Relaxed structures from a DFT study of a Si vacancy near the interface of HfO2/SiO2 on Si0.75Ge0.25(001) strained to Si

They can include metastable forms and reference structures, such as a clean host or a free molecule. Learned potentials proposed many of the starting structures, and made any amorphous part.

A periodic cell (Ge22H4Hf33O130Si99, charge -4), relaxed in r2SCAN:
288
Lattice="10.8885 0 0 0 10.8885 0 1.0626 -0.3853 38.1647" pbc="T T T"
O 2.777 2.764 0.063
O 8.328 8.118 0.127
Si 9.492 9.255 0.223
Si 4.101 3.686 0.323
Si 2.004 6.987 0.324
Si 3.959 9.418 0.334
Si 1.619 1.637 0.36
Si 7.192 6.997 0.428
Si 7.5 1.846 0.526
Si 9.176 3.584 0.518
Si 0.254 8.111 1.524
Si 8.51 0.057 1.634
Ge 5.563 8.231 1.621
Ge 2.977 0.167 1.728
Si 3.123 5.434 1.661
Si 5.627 2.462 1.824
Ge 0.101 2.719 1.784
Ge 8.264 5.374 1.756
Si 9.788 6.775 2.942
Si 1.528 9.553 2.924
Ge 1.698 4.055 3.033
Ge 6.846 9.81 2.954
Si 6.855 4.039 3.103
Si 4.332 6.827 3.111
Si 9.744 1.302 3.193
Si 5.233 0.608 4.014
Ge 8.32 8.232 4.31
Ge 3.173 2.446 4.395
Si 8.319 2.74 4.434
Si 0.244 5.467 4.413
Si 2.904 8.255 4.353
Si 5.624 5.454 4.504
Si 0.253 10.842 4.46
Si 6.841 1.396 5.645
Si 4.29 9.747 5.614
Si 1.559 6.884 5.722
Si 9.695 9.545 5.745
Si 1.561 1.379 5.819
Si 4.214 4.098 5.787
Si 9.718 4.12 5.766
Si 6.994 6.863 5.79
Ge 8.265 0.039 7.057
Ge 5.609 2.761 7.149
Ge 2.873 5.51 7.147
Si 8.38 5.513 7.145
Ge 11.033 8.167 7.14
Si 5.598 8.292 7.062
Si 2.931 0.042 7.158
Si 11.062 2.755 7.151
Si 9.671 1.386 8.479
Si 1.513 4.128 8.537
Ge 6.987 4.157 8.539
Si 4.295 6.881 8.488
Ge 1.538 9.574 8.532
Si 6.964 9.559 8.518
Si 4.266 1.393 8.563
Si 9.697 6.822 8.583
Si 5.657 0.046 9.915
Si 10.986 0.022 9.873
Ge 8.332 2.719 9.941
Si 2.921 2.811 9.886
Si 5.6 5.516 9.909
Si 11.064 5.465 9.942
Ge 2.934 8.187 9.943
Si 8.323 8.211 9.913
Si 1.513 1.409 11.105
Si 4.285 4.144 11.332
Si 9.678 4.122 11.282
Si 1.538 6.819 11.32
Si 6.955 6.853 11.271
Si 4.343 9.577 11.279
Si 9.661 9.565 11.332
Si 6.971 1.359 11.384
Ge 2.915 0.117 12.49
Ge 11.037 2.668 12.541
Si 5.628 2.752 12.742
Si 2.953 5.548 12.698
Ge 8.296 5.484 12.676
Ge 5.654 8.207 12.744
Si 11.064 8.198 12.663
Si 8.31 -0.009 12.787
Ge 1.548 4.078 13.885
Si 1.614 9.605 13.876
Si 4.253 1.344 14.052
Si 9.749 1.322 14.062
Si 9.715 6.853 14.056
Si 6.953 4.109 14.158
Si 4.212 6.923 14.189
Ge 7.017 9.534 14.347
Si 2.623 2.508 15.231
Si 10.89 5.217 15.214
Si 0.522 0.18 15.311
Si 8.685 2.969 15.31
Si 3.234 8.785 15.35
Si 5.025 10.433 15.377
Si 5.813 5.764 15.454
Si 8.24 7.83 15.617
O 1.543 1.387 15.74
O 9.788 4.108 15.787
O 7.039 6.759 15.886
H 0.767 5.832 16.319
O 8.164 2.184 16.65
O 3.068 3.282 16.587
O 11.182 10.264 16.732
H 5.255 -0.012 16.783
O 2.463 8.67 16.83
O 5.106 5.416 16.887
O 8.906 8.044 17.109
Si 1.27 9.377 17.708
O 6.475 3.546 18.024
Si 2.595 3.344 18.136
O 10.05 5.877 18.149
Si 7.849 2.694 18.157
O 1.068 3.941 18.23
Si 5.315 4.643 18.287
Si 9.791 7.465 18.354
O 11.215 8.237 18.369
O 9.224 3.437 18.642
O 2.689 1.869 18.753
O 3.828 4.199 18.794
Si 10.504 4.457 18.82
O 1.96 10.255 18.874
O 7.404 1.477 19.099
O 5.961 5.549 19.461
Si 2.116 0.739 19.759
O 8.993 7.679 19.771
O 0.619 1.259 20.13
O 6.696 10 20.083
O 9.182 0.217 20.413
Si 7.571 0.47 20.352
O 10.734 4.706 20.382
Si 6.421 5.158 20.979
O 2.991 0.566 21.078
Si 10.357 0.986 21.206
O 7.863 4.502 21.231
Si 9.239 7.943 21.364
Hf 6.036 8.764 21.469
O 5.317 4.133 21.604
O 10.462 8.862 21.631
O 6.424 6.636 21.669
O 7.213 1.088 21.783
O 3.306 5.716 21.862
O 9.988 2.376 22.019
Hf 9.763 4.415 22.029
O 4.169 8.194 22.023
O 9.35 6.545 22.236
O 7.917 8.554 22.192
O 2.874 3.124 22.298
O 1.577 7.637 22.315
Si 3.927 4.317 22.389
O 10.829 0.175 22.524
Si 3.045 7.147 22.54
O 5.469 10.207 22.717
Hf 3.196 1.102 23.067
O 11.317 4.743 23.322
Hf 0.707 9.195 23.259
O 2.568 9.919 23.435
Hf 7.618 6.619 23.502
O 5.099 1.95 23.587
Hf 6.664 0.79 23.68
O 1.446 1.765 23.778
O 6.487 5.008 23.994
Hf 10.39 1.487 24.143
O 8.399 2 24.148
O 3.915 4.53 24.053
O 8.87 4.847 24.118
O 3.373 7.181 24.211
O 5.901 7.604 24.175
Hf 4.432 9.187 24.255
Hf 1.911 3.66 24.396
O 11.473 7.791 24.796
Hf 10.484 5.972 24.892
O 8.748 7.448 24.946
O 10.634 10.556 24.93
O 3.713 0.349 25.122
O 6.178 10.121 25.061
Hf 7.475 3.581 25.175
Hf 5.055 5.933 25.152
O 10.976 3.021 25.462
Hf 4.451 2.287 25.632
O 6.568 1.657 25.684
O 1.406 5.464 25.65
O 5.598 4.051 26.141
O 2.646 2.999 26.219
Hf 2.157 7.312 26.171
O 3.702 8.788 26.166
O 6.694 6.313 26.493
O 3.778 6.045 26.689
O 8.547 9.787 26.686
O 9.802 6 26.773
Hf 6.72 -0.199 26.906
Hf 8.288 7.618 26.926
O 1.416 0.751 27.027
O 1.265 9.102 27.024
Hf 10.483 10.376 26.964
Hf 3.035 10.523 27.013
O 7.988 3.764 27.064
O 9.886 1.416 27.232
Hf 0.908 2.697 27.357
O 4.691 0.864 27.473
O 6.463 8.834 27.729
Hf 6.488 4.928 28.039
O 1.938 6.905 28.239
O 9.972 7.986 28.15
O 7.231 1.141 28.369
O 10.346 3.909 28.385
Hf 8.836 2.492 28.528
O 2.156 3.851 28.55
O 4.855 3.732 28.668
Hf 3.379 5.473 28.666
O 8.021 6.184 28.701
Hf 9.946 5.864 28.88
O 5.223 6.414 29.021
O 2.774 9.726 28.991
Hf 0.849 8.517 29.121
O 10.616 10.328 29.063
Hf 5.537 1.894 29.306
O 0.918 1.87 29.53
Hf 5.748 8.35 29.545
O 7.265 3.481 29.556
O 5.376 10.496 29.839
O 3.691 1.51 30.04
O 11.042 6.958 30.264
O 9.26 1.881 30.432
Hf 2.349 2.989 30.375
O 7.369 8.229 30.528
O 2.926 5.143 30.573
Hf 10.891 0.496 30.742
Hf 3.563 10.358 30.667
O 9.511 4.662 30.916
O 0.969 9.363 31.045
O 4.374 8.474 31.056
O 5.828 2.501 31.395
Hf 7.9 3.233 31.536
O 1.939 0.857 31.773
O 1.041 3.701 31.82
Si 10.554 4.507 32.127
Si 7.701 8.409 32.095
O 7.056 4.918 32.238
O 3.493 3.381 32.25
Hf 11.161 7.878 32.289
O 9.873 0.074 32.429
O 2.375 7.217 32.437
O 9.165 7.856 32.354
O 7.448 9.95 32.495
Hf 2.498 5.186 32.624
Si 4.829 2.601 32.687
O 7.805 1.699 32.785
O 11.216 5.824 32.779
O 6.496 7.586 32.91
O 3.2 9.837 32.883
O 4.254 1.116 33.049
Si 8.408 0.242 33.088
O 4.716 5.946 33.108
Hf 4.038 7.954 33.126
Si 2.742 0.478 33.159
O 9.758 3.587 33.237
Si 6.364 5.934 33.251
O 5.433 3.305 34.033
O 11.185 8.715 34.091
O 1.91 0.787 34.469
O 2.429 5.18 34.583
O 8.302 0.058 34.712
O 7.178 5.837 34.661
Si 9.974 3.43 34.899
O 3.409 7.586 34.985
O 11.5 2.881 35.23
O 8.77 2.504 35.411
O 9.623 4.909 35.439
O 9.251 7.461 35.389
O 3.488 2.519 35.493
Si 10.751 8.129 35.527
O 6.188 1.486 35.606
Si 1.95 1.948 35.62
Si 5.122 2.74 35.562
Si 8.475 6.058 35.633
Si 2.432 6.423 35.617
Si 7.807 1.222 35.725
O 11.812 6.96 35.873
O 10.811 9.192 36.779
O 5.519 3.641 36.861
O 1.836 1.243 37.059
O 2.822 5.818 37.073
O 7.851 6 37.123
O 8.114 0.801 37.235
H 5.679 9.577 37.273
H 10.737 3.661 37.371
O 4.005 7.841 37.993

A periodic cell (Ge22H4Hf33O130Si99, charge -4), relaxed in r2SCAN:
288
Lattice="10.8885 0 0 0 10.8885 0 1.0626 -0.3853 38.1647" pbc="T T T"
O 2.828 2.802 0.076
O 8.377 8.086 0.159
Si 1.604 1.758 0.344
Si 4.059 3.868 0.252
Si 1.976 7.025 0.321
Si 4.061 9.333 0.275
Si 9.458 9.298 0.265
Si 7.56 1.851 0.482
Si 9.191 3.628 0.509
Si 7.189 7.029 0.486
Ge 2.862 0.05 1.518
Si 0.257 8.165 1.548
Si 5.701 2.748 1.616
Si 8.438 0.074 1.703
Si 3.094 5.513 1.684
Ge 5.627 8.325 1.74
Ge 0.083 2.754 1.805
Ge 8.288 5.394 1.79
Si 4.531 1.117 2.889
Ge 1.623 4.161 3.028
Si 9.761 6.857 2.987
Si 1.583 9.518 3.001
Si 4.362 6.85 3.134
Si 9.76 1.296 3.201
Si 6.939 4.037 3.181
Ge 6.667 10.113 3.195
Ge 3.095 2.574 4.339
Ge 8.262 8.327 4.364
Si 8.303 2.615 4.518
Si 0.203 5.501 4.459
Si 5.67 5.466 4.511
Si 3 8.257 4.452
Si 0.277 10.832 4.468
Si 6.862 1.041 5.547
Si 1.614 6.844 5.726
Si 4.489 9.695 5.668
Si 1.645 1.317 5.805
Si 4.318 4.041 5.77
Si 9.729 4.056 5.761
Si 7.038 6.846 5.836
Si 9.758 9.512 5.791
Ge 5.69 2.568 7.033
Si 3.027 -0.047 7.134
Ge 8.36 0.022 7.118
Si 0.241 2.707 7.135
Ge 2.942 5.437 7.134
Si 5.621 8.21 7.144
Si 8.418 5.449 7.154
Ge 0.21 8.107 7.158
Si 4.313 1.335 8.544
Si 9.764 1.343 8.514
Ge 6.995 4.045 8.476
Si 1.568 4.077 8.528
Si 4.348 6.787 8.528
Ge 1.591 9.546 8.526
Si 7.034 9.505 8.533
Si 9.738 6.769 8.584
Si 5.711 -0.002 9.906
Si 11.052 -0.033 9.903
Ge 8.376 2.679 9.925
Si 2.975 2.756 9.875
Si 5.649 5.408 9.912
Si 11.114 5.417 9.934
Ge 2.976 8.136 9.936
Si 8.372 8.157 9.928
Si 1.575 1.361 11.114
Si 4.327 4.074 11.343
Si 9.715 4.084 11.27
Si 1.578 6.776 11.316
Si 6.997 6.783 11.259
Si 4.393 9.53 11.265
Si 9.705 9.515 11.344
Si 7.016 1.313 11.377
Ge 2.984 0.078 12.497
Ge 11.07 2.623 12.526
Ge 8.348 5.45 12.683
Si 2.993 5.496 12.69
Ge 5.696 8.15 12.728
Si 11.108 8.151 12.671
Si 8.344 -0.054 12.79
Si 5.675 2.694 12.755
Ge 1.571 4.039 13.87
Si 1.66 9.569 13.86
Si 4.302 1.301 14.082
Si 9.775 1.291 14.057
Si 6.992 4.078 14.149
Si 9.756 6.824 14.077
Si 4.249 6.876 14.177
Ge 7.041 9.488 14.341
Si 2.645 2.476 15.228
Si 10.931 5.18 15.224
Si 0.555 0.145 15.285
Si 8.714 2.945 15.309
Si 3.262 8.734 15.343
Si 5.06 10.378 15.4
Si 5.848 5.728 15.453
Si 8.264 7.806 15.629
O 1.578 1.343 15.74
O 9.827 4.071 15.79
O 7.077 6.716 15.891
H 0.812 5.78 16.334
O 8.157 2.188 16.648
O 3.047 3.296 16.572
O 11.189 10.206 16.686
H 5.299 -0.094 16.813
O 2.468 8.606 16.809
O 5.128 5.386 16.878
O 8.902 8.051 17.128
Si 1.278 9.332 17.669
Si 2.589 3.363 18.123
O 6.483 3.548 18.075
Si 7.859 2.696 18.158
O 1.068 3.966 18.25
O 10.034 5.886 18.152
Si 5.319 4.65 18.301
Si 9.787 7.474 18.376
O 11.223 8.223 18.371
O 9.234 3.439 18.634
O 2.67 1.877 18.719
O 3.828 4.194 18.787
Si 10.496 4.472 18.825
O 1.969 10.249 18.802
O 7.461 1.454 19.081
O 5.923 5.585 19.47
Si 2.066 0.73 19.673
O 9.018 7.716 19.799
O 0.558 1.231 20.028
O 6.649 10.043 20.103
Si 7.537 0.495 20.375
O 10.688 4.719 20.391
O 9.134 0.202 20.549
O 2.936 0.554 21.004
Si 6.343 5.199 21
Si 10.379 0.988 21.199
O 7.786 4.514 21.208
Si 9.184 7.97 21.409
O 4.092 8.158 21.396
Hf 5.918 8.839 21.482
O 5.254 4.137 21.597
O 3.211 5.725 21.741
O 6.334 6.649 21.736
O 7.085 1.183 21.75
O 10.373 8.906 21.771
O 9.998 2.381 22.006
Hf 9.651 4.427 21.996
O 9.3 6.547 22.241
O 7.838 8.543 22.197
O 2.807 3.136 22.297
Si 3.839 4.362 22.326
Si 3.124 7.243 22.323
O 1.623 7.731 22.259
O 11.022 0.246 22.484
O 5.296 10.266 22.754
Hf 3.169 0.967 22.939
O 11.228 4.768 23.276
Hf 0.763 9.199 23.279
Hf 7.562 6.682 23.527
O 2.62 9.963 23.461
Hf 6.593 0.902 23.661
O 4.875 1.97 23.683
O 1.585 1.777 23.868
O 3.613 7.261 23.923
O 3.796 4.598 23.988
O 6.414 5.058 23.987
Hf 10.426 1.517 24.105
O 8.393 2.031 24.135
O 8.806 4.863 24.104
Hf 1.813 3.802 24.279
O 5.982 7.705 24.338
Hf 4.615 9.315 24.585
O 11.45 7.808 24.79
Hf 10.393 6.013 24.86
O 6.52 10.215 24.942
O 10.653 10.619 24.92
O 8.766 7.445 24.955
Hf 4.967 5.983 25.105
O 3.766 0.368 25.237
Hf 7.43 3.632 25.177
O 10.98 3.037 25.396
O 1.357 5.452 25.547
O 6.512 1.753 25.651
Hf 4.477 2.256 25.831
O 2.655 3.059 26.039
O 5.524 4.07 26.108
O 3.362 8.679 26.05
Hf 1.967 7.263 26.286
O 6.693 6.292 26.478
O 3.683 6.079 26.664
O 8.599 9.747 26.718
O 9.879 6.024 26.776
Hf 6.576 -0.27 26.916
Hf 8.314 7.636 26.96
Hf 10.464 10.424 26.96
O 1.53 0.771 27.076
O 7.967 3.766 27.057
O 1.155 9.084 27.136
Hf 3.109 10.398 27.084
O 9.95 1.47 27.216
Hf 0.939 2.678 27.298
O 4.681 1.106 27.53
O 6.645 8.731 27.789
Hf 6.498 4.973 28.029
O 7.233 1.147 28.333
O 1.808 6.814 28.302
O 9.92 7.919 28.279
O 10.372 3.9 28.377
Hf 8.834 2.487 28.518
O 2.236 3.755 28.498
O 4.877 3.787 28.674
Hf 3.373 5.445 28.657
O 8.037 6.129 28.716
Hf 9.972 5.848 28.921
O 5.183 6.441 28.997
O 2.759 9.661 29.063
O 10.56 10.341 29.083
Hf 11.658 8.527 29.19
Hf 5.572 1.937 29.296
Hf 5.772 8.345 29.54
O 0.9 1.868 29.563
O 7.268 3.48 29.558
O 5.382 10.472 29.743
O 3.733 1.512 30.09
O 9.233 1.891 30.437
Hf 2.34 2.957 30.378
O 11.02 6.949 30.357
O 2.88 5.123 30.553
O 7.348 8.156 30.589
Hf 3.607 10.362 30.678
Hf 10.857 0.507 30.76
O 9.513 4.664 30.934
O 4.433 8.508 31.111
O 0.876 9.383 31.1
O 5.824 2.549 31.403
Hf 7.887 3.261 31.533
O 1.939 0.867 31.777
O 1.035 3.708 31.834
Si 10.552 4.513 32.15
Si 7.674 8.418 32.141
O 3.475 3.394 32.265
O 7.07 4.958 32.269
Hf 11.129 7.881 32.335
O 2.372 7.23 32.438
O 9.139 7.882 32.438
O 9.848 0.124 32.471
O 7.423 9.98 32.466
Hf 2.483 5.199 32.619
Si 4.819 2.622 32.682
O 7.772 1.736 32.798
O 11.207 5.823 32.824
O 3.198 9.853 32.897
O 6.48 7.617 32.995
Si 8.367 0.274 33.085
O 4.258 1.135 33.066
O 4.71 5.956 33.122
Hf 4.033 7.966 33.141
Si 2.741 0.496 33.158
O 9.748 3.607 33.264
Si 6.358 5.953 33.288
O 5.43 3.333 34.024
O 11.173 8.732 34.141
O 1.911 0.816 34.472
O 2.408 5.199 34.588
O 8.214 0.075 34.708
O 7.155 5.841 34.713
Si 9.956 3.456 34.916
O 3.389 7.6 35.007
O 11.485 2.907 35.251
O 8.766 2.512 35.431
O 9.231 7.477 35.444
O 3.472 2.569 35.497
O 9.593 4.92 35.491
Si 1.941 1.986 35.604
Si 5.1 2.815 35.551
Si 2.409 6.437 35.626
Si 10.731 8.148 35.571
Si 7.786 1.246 35.732
O 6.173 1.575 35.694
Si 8.449 6.077 35.684
O 11.795 6.98 35.919
O 5.443 3.804 36.802
O 10.785 9.223 36.82
O 1.852 1.283 37.057
O 2.795 5.825 37.089
O 8.146 0.776 37.222
O 7.823 6.036 37.182
H 5.768 9.494 37.212
H 10.792 3.717 37.384
O 4.015 7.842 37.965

A periodic cell (Ge22H4Hf33O130Si99, charge -3, net moment 1 μB), relaxed in r2SCAN:
288
Lattice="10.8885 0 0 0 10.8885 0 1.0626 -0.3853 38.1647" pbc="T T T"
O 2.831 2.787 0.039
O 8.391 8.071 0.095
Si 4.033 3.888 0.228
Si 1.588 1.763 0.323
Si 1.947 7.063 0.325
Si 4.1 9.302 0.303
Si 9.383 9.364 0.264
Si 7.555 1.8 0.504
Si 9.152 3.615 0.496
Si 7.15 7.098 0.491
Ge 2.854 0.045 1.482
Si 0.209 8.198 1.524
Si 5.695 2.783 1.569
Ge 8.277 5.424 1.747
Si 3.066 5.517 1.653
Si 8.242 -0.017 1.792
Ge 0.053 2.735 1.782
Ge 5.69 8.451 1.859
Si 4.444 1.234 2.843
Ge 1.578 4.175 2.98
Si 9.723 6.891 2.971
Si 1.565 9.521 2.968
Si 9.728 1.218 3.113
Si 6.939 4.058 3.139
Si 4.394 6.822 3.054
Ge 6.088 10.426 3.866
Ge 3.034 2.632 4.31
Ge 8.209 8.355 4.344
Si 8.377 2.654 4.416
Si 0.182 5.509 4.408
Si 2.958 8.16 4.352
Si 0.256 10.813 4.442
Si 5.678 5.467 4.491
Si 7.017 1.174 5.598
Si 4.447 9.495 5.633
Si 4.32 4.041 5.737
Si 9.764 4.047 5.749
Si 1.605 6.806 5.718
Si 1.642 1.304 5.755
Si 7.101 6.796 5.815
Si 9.775 9.451 5.764
Ge 5.682 2.585 7.029
Si 3.072 -0.04 7.059
Ge 8.416 -0.031 7.112
Si 0.266 2.68 7.12
Ge 2.953 5.412 7.12
Si 5.683 8.128 7.142
Si 8.445 5.408 7.153
Ge 0.236 8.092 7.153
Si 4.344 1.304 8.522
Si 9.796 1.318 8.502
Si 1.589 4.048 8.52
Ge 7.037 4.013 8.478
Si 4.36 6.751 8.522
Ge 1.658 9.515 8.484
Si 7.054 9.482 8.522
Si 9.767 6.74 8.574
Si 11.108 -0.06 9.869
Si 5.734 -0.031 9.899
Ge 8.408 2.636 9.924
Si 3.001 2.725 9.86
Si 5.679 5.38 9.9
Si 11.139 5.39 9.929
Ge 3.011 8.112 9.931
Si 8.401 8.129 9.915
Si 1.607 1.332 11.109
Si 4.356 4.046 11.33
Si 9.744 4.051 11.265
Si 1.607 6.749 11.308
Si 7.025 6.757 11.252
Si 4.419 9.503 11.264
Si 9.75 9.487 11.318
Si 7.047 1.279 11.372
Ge 3.003 0.042 12.499
Ge 11.105 2.595 12.525
Si 5.706 2.666 12.745
Ge 8.373 5.413 12.674
Si 3.023 5.471 12.684
Ge 5.726 8.124 12.724
Si 11.139 8.121 12.664
Si 8.386 -0.087 12.774
Ge 1.609 4.01 13.873
Si 1.681 9.536 13.875
Si 4.332 1.271 14.07
Si 9.809 1.258 14.053
Si 9.783 6.787 14.061
Si 7.021 4.043 14.151
Si 4.276 6.855 14.176
Ge 7.082 9.456 14.329
Si 2.683 2.443 15.228
Si 10.958 5.148 15.216
Si 0.583 0.119 15.3
Si 8.749 2.908 15.31
Si 5.877 5.703 15.443
Si 3.294 8.717 15.358
Si 5.103 10.353 15.388
Si 8.295 7.768 15.611
O 1.61 1.317 15.74
O 9.858 4.038 15.796
O 7.108 6.684 15.897
H 0.834 5.754 16.328
O 3.095 3.234 16.589
O 8.217 2.139 16.659
O 11.232 10.207 16.724
H 5.345 -0.111 16.799
O 2.522 8.623 16.846
O 5.143 5.371 16.87
O 8.949 8.014 17.109
Si 1.317 9.329 17.703
O 6.517 3.52 18.025
Si 2.627 3.314 18.134
Si 7.889 2.667 18.152
O 10.081 5.852 18.159
O 1.103 3.914 18.255
Si 5.347 4.609 18.272
Si 9.829 7.442 18.354
O 11.259 8.201 18.384
O 9.256 3.411 18.659
O 2.717 1.845 18.773
O 3.863 4.165 18.79
Si 10.535 4.433 18.823
O 1.986 10.223 18.878
O 7.441 1.458 19.106
O 5.974 5.523 19.454
Si 2.106 0.713 19.744
O 9.029 7.674 19.775
O 0.604 1.241 20.095
O 6.686 10.01 20.11
Si 7.562 0.48 20.379
O 10.743 4.69 20.393
O 9.166 0.21 20.503
Si 6.402 5.15 20.978
O 2.953 0.549 21.094
Si 10.378 0.993 21.214
O 7.845 4.498 21.257
Si 9.226 7.946 21.369
Hf 6.012 8.763 21.471
O 5.291 4.132 21.61
O 6.395 6.629 21.666
O 10.414 8.898 21.69
O 7.158 1.124 21.79
O 3.272 5.721 21.862
O 10.004 2.381 22.038
Hf 9.744 4.426 22.017
O 4.146 8.199 22.021
O 9.342 6.547 22.241
O 7.889 8.538 22.189
O 2.851 3.123 22.329
O 1.552 7.65 22.323
Si 3.902 4.326 22.389
O 10.934 0.219 22.524
Si 3.021 7.157 22.54
O 5.445 10.217 22.727
Hf 3.163 1.078 23.039
O 11.296 4.762 23.333
Hf 0.692 9.206 23.278
O 2.566 9.924 23.444
Hf 7.596 6.621 23.494
O 5.032 1.95 23.625
Hf 6.63 0.807 23.685
O 1.49 1.786 23.864
O 6.464 5.012 23.996
Hf 10.394 1.509 24.141
O 3.874 4.546 24.053
O 8.852 4.856 24.122
O 8.391 1.994 24.157
O 3.354 7.19 24.212
O 5.882 7.612 24.174
Hf 4.424 9.189 24.266
Hf 1.865 3.737 24.398
O 11.451 7.809 24.815
Hf 10.442 6.001 24.906
O 8.72 7.455 24.946
O 10.601 10.575 24.921
O 3.687 0.363 25.137
O 6.164 10.142 25.07
Hf 7.469 3.594 25.178
Hf 5.033 5.941 25.155
O 10.957 3.052 25.456
O 6.552 1.677 25.686
Hf 4.462 2.272 25.702
O 1.377 5.479 25.65
O 5.573 4.046 26.126
O 2.639 3.02 26.19
Hf 2.138 7.328 26.184
O 3.681 8.804 26.172
O 6.666 6.323 26.49
O 3.753 6.054 26.687
O 8.531 9.804 26.687
O 9.777 6.02 26.779
Hf 6.723 -0.193 26.924
Hf 8.266 7.628 26.935
O 1.396 0.775 27.015
O 1.246 9.128 27.028
Hf 10.465 10.405 26.969
Hf 2.997 10.527 27.029
O 7.967 3.788 27.064
O 9.866 1.445 27.228
Hf 0.89 2.72 27.363
O 4.651 0.906 27.464
O 6.44 8.853 27.731
Hf 6.469 4.951 28.047
O 1.921 6.93 28.242
O 9.947 8.003 28.154
O 7.204 1.173 28.364
O 10.329 3.937 28.384
Hf 8.82 2.518 28.539
O 2.148 3.858 28.54
O 4.841 3.75 28.651
Hf 3.355 5.49 28.675
O 7.994 6.214 28.699
Hf 9.92 5.887 28.904
O 5.197 6.433 29.021
O 2.743 9.758 29.002
Hf 0.815 8.54 29.139
O 10.585 10.353 29.057
Hf 5.518 1.926 29.328
O 0.883 1.894 29.515
O 7.249 3.518 29.556
Hf 5.711 8.37 29.554
O 5.35 10.533 29.823
O 3.664 1.549 30.039
O 11.019 6.982 30.269
O 9.236 1.919 30.434
Hf 2.302 3.014 30.388
O 7.326 8.235 30.532
O 2.885 5.162 30.57
Hf 10.854 0.523 30.748
Hf 3.545 10.398 30.674
O 9.482 4.709 30.913
O 4.348 8.516 31.061
O 0.914 9.398 31.053
O 5.791 2.551 31.379
Hf 7.868 3.292 31.548
O 1.9 0.901 31.758
O 0.994 3.741 31.827
Si 10.515 4.558 32.138
Si 7.659 8.441 32.1
O 3.446 3.414 32.253
O 7.019 4.97 32.252
Hf 11.119 7.929 32.329
O 9.828 0.115 32.428
O 2.342 7.258 32.435
O 9.127 7.893 32.35
O 7.406 9.992 32.461
Hf 2.461 5.229 32.638
Si 4.788 2.635 32.67
O 7.762 1.744 32.763
O 11.181 5.873 32.785
O 6.457 7.628 32.928
O 3.149 9.876 32.874
O 4.221 1.143 33.018
Si 8.354 0.284 33.075
Si 2.701 0.521 33.149
O 4.674 5.987 33.121
Hf 3.997 7.994 33.148
O 9.698 3.662 33.249
Si 6.325 5.977 33.277
O 5.414 3.336 34
O 11.117 8.77 34.114
O 1.865 0.848 34.449
O 2.366 5.243 34.589
O 8.211 0.1 34.69
O 7.119 5.878 34.693
Si 9.919 3.496 34.917
O 3.351 7.637 34.99
O 11.458 2.946 35.212
O 8.736 2.534 35.404
O 3.447 2.587 35.45
O 9.184 7.513 35.397
Si 5.08 2.824 35.538
O 9.545 4.957 35.487
Si 1.91 2.018 35.589
Si 2.363 6.483 35.633
Si 10.674 8.199 35.565
Si 7.772 1.26 35.734
O 6.156 1.586 35.672
Si 8.403 6.121 35.689
O 11.751 7.035 35.885
O 5.416 3.826 36.771
O 10.722 9.278 36.798
O 1.832 1.307 37.03
O 2.749 5.872 37.084
O 8.139 0.78 37.21
O 7.765 6.1 37.175
H 5.792 9.475 37.233
H 10.755 3.669 37.357
O 4.005 7.861 37.968
